Simulation summary

crystal, symmetry, system, theory, calculated band gap E_g [eV]
LiInBr₂I₂, No. 10, "(100) biaxial strain, ε_∥ = +2%, ε_⊥ = 0", PBE+D3(BJ), 1.50
VNb2CN2, P-6m2, -, DFT (PBE), 0.00